crystal; symmetry; method; remark; ΔH_f [eV/atom]
Al7P4As3; R3; revTPSS; -; -0.53
SrCaAg4Ge2S8; P222; MS2; doubtful: it includes the strain energy of another functional's geometry; -0.75
Fr2NbSeBr5; I4mm; r²SCAN; -; -1.59
CdBiS2Cl; C2/m; MS-PBEl; doubtful: it includes the strain energy of another functional's geometry; -0.55
La3Co2Ge4; C2/m; r²SCAN; doubtful: it includes the strain energy of another functional's geometry; -0.68
Ti8N3O2; C2/m; MACE-MPA-0 (machine-learned potential); -; -1.70
AuCu2Sn; Amm2; r²SCAN; -; 0.03
Pd6Ga8Al; R-3; MACE-MPA-0 (machine-learned potential); -; -0.56
TaWC; P-3m1; PET-OMat-S (machine-learned potential); -; -0.33
V2Co3Ni; C2; MACE-MPA-0 (machine-learned potential); -; -0.10
ZrW2MoN2; P4mm; HSE06; -; -0.10
BNbO4; F-43m; HSE06; -; -2.59